{"formula": "Ru(0001), with a quarter layer of O in hcp hollows (2×2)", "case": "band of the antisymmetric C-H stretch of CH3 bonded to Pt (6 modes per cell) at the reacting site after the step Pt(MeCp)Me3 → C9H15Pt* + H* (Pt(MeCp)Me3 dissociates at a C-H bond of the ring's methyl), 1.0 nm² cell", "xc": "DFT-PBEsol", "remark": "such values missed their lab check in r2SCAN+rVV10; the product may have lower forms", "harmonic wavenumber (intensity-weighted mean) [cm-1]": 3041}
{"formula": "2H-phase WSe₂ (P63/mmc) with 1% Br-for-Se substitution (dopant concentration 3.2×10²⁰ cm⁻³)", "case": "bulk layered crystal, periodic array of neutral dopants, at the undoped r2SCAN+rVV10 lattice, no spin-orbit coupling", "xc": "LAK on r²SCAN+rVV10 geometries", "remark": "not checked against measurements", "Fermi level above the conduction band edge (undoped host with as many electrons in jellium) [eV]": 0.100}
{"formula": "the reaction C2* → 2 C* on Ru/Si-terminated CsCl-type RuSi(110) precovered with 12.3 Si per nm²", "case": "0.97 nm² cell", "xc": "r²SCAN+rVV10//rev-vdW-DF2", "remark": "the same calculation in rev-vdW-DF2 missed its lab check on clean surfaces' barriers; the surface itself rearranges; the saddle has no imaginary mode on a rigid slab", "activation barrier from the adsorbed reactant [eV]": 1.54}
{"formula": "aqueous In-N scission with HF as the etching species (In(NH₂)₂(NH₃)-NHIn(NH₂)₂(NH₃) cluster for InN)", "case": "3 further explicit waters, etchant at 1 mol/L, a path on which the metal first binds the new group", "xc": "LC-ωPBE-D3(BJ)/SMD//B3LYP-D4", "remark": "this method missed its lab check; the change with temperature is unreliable; the metal has fewer neighbors than in many solids, so may react far more easily than its film; the metal may hold too few waters; ωB97M-V's barriers on metals are below measured ones; forms with a further bridge, which can be much lower, were left out", "log10 of the Eyring rate per bond in s⁻¹ (80 °C, 1 mol/L of etchant)": 5.0}
{"formula": "the aqueous cleavage of the Si-Br bond of Si(SiH3)3-Br (a cluster model of silicon after a halogen's etch) by HF2⁻", "case": "2 further explicit waters, etchant at 1 mol/L, associative path", "xc": "r²SCAN-D4/SMD//B3LYP-D4", "remark": "this method missed its lab check", "Gibbs energy of the reactant complex relative to the separated reactants (25 °C) [kJ/mol]": 18.8, "Gibbs energy of the intermediate relative to the separated reactants (adduct, 25 °C) [kJ/mol]": -11.9, "Gibbs energy of the product complex relative to the separated reactants (25 °C) [kJ/mol]": -25.1}
{"formula": "periodic bulk crystal of SnF₄", "sg": "I4/mmm", "case": "etch reaction SnF4(s) + DME(g) → SnF4(DME)(g) (DME = 1,2-dimethoxyethane)", "xc": "r²SCAN+rVV10", "overall reaction energy per atom removed [eV]": 0.43}
{"formula": "reaction Rh(hfac)(CO)2* → Rh(CF3C(O)CC(CF3)O)(CO)2* + H* on Rh(111) precovered with 7.6 H per nm²", "case": "1.57 nm² cell, hfac: hexafluoroacetylacetonate", "xc": "harmonic transition-state theory on rev-vdW-DF2", "remark": "this method missed its lab check on clean surfaces' barriers; may be too fast, as any rise to the separated fragments isn't counted", "log10 of the forward rate constant in s⁻¹ (200 °C)": 0.7, "log10 of the forward rate constant in s⁻¹ (300 °C)": 2.9, "log10 of the forward rate constant in s⁻¹ (400 °C)": 4.6, "log10 of the reaction probability per collision from the gas (300 °C, if the layer doesn't block it)": 0.0}
{"formula": "low quartz (SiO₂)", "case": "defect pair of Hf replacing Si and S replacing O (Hf_Si–S_O), charge +1, spin 1/2, about C1 symmetry, nucleus: O with 2 Si at 1.60 to 1.62 Å, 3.05 Å from the atom with the most spin, the lower in isotropic coupling's size of 2 such", "xc": "DD-PBE0 on HSE06 geometries", "isotropic ¹⁷O hyperfine coupling a [MHz]": -3.00, "axial ¹⁷O hyperfine coupling b (A∥ = a + 2b) [MHz]": -3.54, "quadrupole coupling eQVzz/h of ¹⁷O [MHz]": -5.44, "net spin on the atom (in its Voronoi cell) [electrons]": 0.019}
{"formula": "TiB₂", "sg": "P6/mmm", "case": "Nb replacing Ti (Nb_Ti)", "xc": "RPBE on r²SCAN geometries", "remark": "not checked against measurements; may not be converged with the cell's size", "solution energy (against bulk Nb and bulk Ti) [eV]": 0.70}
{"formula": "Cl_i in a-In-Zn-O (In:Zn = 2:1)", "case": "at a site where it rests at charge -1 as a chloride ion, with Cl bonded to Zn at 2.32 Å, Zn at 2.35 Å, In at 2.60 Å, Fermi level at the conduction band minimum, against ½Cl2", "xc": "DFT (r2SCAN)", "remark": "a learned potential made the glass; not checked against measurements; one site in one model; includes a lasting rearrangement of the glass", "formation energy (charge -1) [eV]": -0.53}
{"formula": "amorphous oxide with a metal composition of In:Ga:Zn = 3:1:1", "case": "O atom (bonded to 3 In and 1 Ga; 3.01 Å from the defect) at an O vacancy (charge +2; the missing O was bonded to 3 In and 1 Zn; nearest metals In at 2.2 Å, In at 2.4 Å, Zn at 2.7 Å, In at 2.7 Å and Zn at 2.9 Å)", "xc": "HSE06 on r²SCAN geometries", "remark": "such values missed their lab check; a learned potential made the glass", "quadrupole coupling C_Q of ¹⁷O [MHz]": 1.30}
{"formula": "wurtzite AlN", "sg": "P63mc", "case": "S on N's site next to Zr on Al's site, charge 0, spin 1, about C3v symmetry, nucleus: Al with 4 N at 1.83 to 1.91 Å, 3.2 Å from the atom with the most spin, mean of 6 alike", "xc": "r²SCAN on HSE06 geometries", "remark": "the isotropic part lacks core polarization", "isotropic ²⁷Al hyperfine coupling a [MHz]": 4.45, "axial ²⁷Al hyperfine coupling b (A∥ = a + 2b) [MHz]": -0.54}
{"formula": "ZrSiO₄", "sg": "I4₁/amd", "case": "P replacing Si (P_Si), charge -1, atom: Si with 4 O at 1.67 to 1.71 Å and 1 P at 2.32 Å, 2.3 Å from the defect", "xc": "HSE06 ΔSCF on r²SCAN geometries", "remark": "such values missed their lab check; the frozen core may make Si's shifts 10 to 20% too large", "core-level Si 2p binding-energy shift (relative to the perfect crystal) [eV]": -0.52}
{"formula": "GaF₃(011̄2) (5-fold-coordinated site)", "case": "ligand transfer F* + SiHCl(CH3)2 → H* + SiFCl(CH3)2, which hands H to a top Ga atom (originally bonded to 5 F), 2.01 nm² cell", "xc": "rev-vdW-DF2//r²SCAN+rVV10", "remark": "not checked against measurements", "adsorption energy before reaction (negative if bound) [eV]": -1.02, "reaction energy (from the separated reactants to the separated products) [eV]": -0.29, "reaction energy (from the separated reactants to the adsorbed products, before desorption) [eV]": -0.83, "desorption energy of the gaseous product [eV]": 0.54}
{"formula": "the reaction Ir(MeCp)(cod)* → Ir(cyclo[C(CH2)CHCHCHCH])(cod)* + H* on Ir(211) precovered with 7.7 O per nm²", "case": "1.82 nm² cell, cod: 1,5-cyclooctadiene", "xc": "harmonic transition-state theory on optB88-vdW//rev-vdW-DF2", "remark": "the same calculation in rev-vdW-DF2 missed its lab check on clean surfaces' barriers; an adsorbed state may be short-lived; may be too fast, as any rise to the separated fragments isn't counted", "log10 of the forward rate constant in s⁻¹ (200 °C)": -2.5, "log10 of the forward rate constant in s⁻¹ (300 °C)": -0.2, "log10 of the forward rate constant in s⁻¹ (400 °C)": 1.4}
{"formula": "alpha-Al2O3", "sg": "R-3c", "case": "C on Al's site next to Ge on Al's site, in its lowest form at each charge", "xc": "DFT (r2SCAN)", "remark": "the supercell may bias an open shell's anisotropy; not checked against measurements", "lowest principal value of the elastic dipole (positive if it expands the crystal) (charge +1, Fermi level at the valence band top) [eV]": -6.8, "middle principal value of the elastic dipole (positive if it expands the crystal) (charge +1, Fermi level at the valence band top) [eV]": -6.8, "highest principal value of the elastic dipole (positive if it expands the crystal) (charge +1, Fermi level at the valence band top) [eV]": 14.5}